Computed values

The removal of one surface atom as SiI2(g) on H-terminated Si(110) (one H per top Si atom) with 4.8 H per nm² replaced by I (1.25 nm² supercell) was studied in HSE06//r2SCAN+rVV10 (remark: not checked against measurements; an upper bound), where its lowest-energy removal cost among the sites examined, any ligands taken off the surface equals 3.89 eV. A C atom (in C8H19HfN2; bonded to 2 H, N and C; one of 3 alike) of the adsorbed product of the step O-Hf(NEt2)3* → O-Hf(NEt2)(NEtCHMe)* + HNEt2 (earlier: Hf(NEt2)4 binds at O-H and loses NEt2 as HNEt2) on hydroxylated α-cristobalite SiO2(101) (single silanols, 4.9 OH/nm²) (adsorbate coverage of 0.61 per nm²) was studied in PBEsol ΔSCF on r2SCAN+rVV10 geometries (remark: not checked against measurements; the product may have lower forms), where its core-level C 1s binding-energy shift (relative to C bonded to 2 H, N and C in gaseous Hf(NEt2)4, a mean over 8 such atoms) equals -0.07 eV. Vanadium incorporated on the lanthanum sublattice in hexagonal lanthanum(III) oxide (space group P-3m1, #164) (charge 0, spin 1, about C3v symmetry, nucleus: La with 7 O at 2.34 to 2.73 Å, 3.39 Å from the atom with the most spin, mean of 3 alike) was studied in r2SCAN on HSE06 geometries, where its atomic spin population (Voronoi partitioning) equals 0.005 electrons. Within DFT (r2SCAN), monoclinic (P21/c) Hf0.75Zr0.25O2 with Al on 6.25% of the cation sites and compensating vacancies on 1.56% of the O sites (stress-free, one quasi-random Hf23Zr7Al2O63 cell) (remark: not checked against measurements) is found to have an average high-frequency dielectric constant ε∞ of 4.51. Within DFT (r2SCAN), a tellurium–gallium defect pair (Te_Sb–Ga_Sb) in cubic gallium antimonide (charge -1, atom: Ga with 4 Ga at 2.42 to 2.43 Å, part of the defect) is found to have a Ga Bader charge q (ground state) of 0.02 e and a Δq_Bader(Ga) relative to the pristine bulk of -0.29 e. Within harmonic transition-state theory on RPBE//rev-vdW-DF2, the reaction MoHCp(CO)3* → MoH(cyclo[CCHCHCHCH])(CO)3* + H* on Mo(110) precovered with 1.7 (Cp) per nm² (supercell area of 1.75 nm²) (remark: an adsorbed state may be short-lived; it may split as it lands; the barrier may be too high, as the path starts above the reactants' lowest state; may be too fast, as any rise to the separated fragments isn't counted) is found to have a log10 of the forward rate constant in s⁻¹ at 200 °C of -6.8, a log10 of the forward rate constant in s⁻¹ at 300 °C of -3.2 and a log10 of the forward rate constant in s⁻¹ at 400 °C of -0.7. Within RPBE//rev-vdW-DF2, the reaction Si3H8* → SiH3SiH2* + SiH3* on Si-terminated tetragonal MoSi2(112) precovered with 3.6 (Cp) per nm² (supercell area of 1.65 nm²) (remark: the layer rearranges into a higher form than its reference, and a lower one may exist; the barrier may be too high, as the path starts above the reactants' lowest state; the search may have missed a lower arrangement of the layer) is found to have a reverse Ea relative to isolated adsorbed products of 1.36 eV. Within r2SCAN+rVV10, pyridine adsorbed on GaAs(100)-(2×2), ending in As dimers with one H each (coverage 0.78 per nm², intact) (remark: not checked against measurements) is found to have an adsorption energy, defined as E(adsorbate/surface) − E(surface) − E(free adsorbate) of -0.49 eV.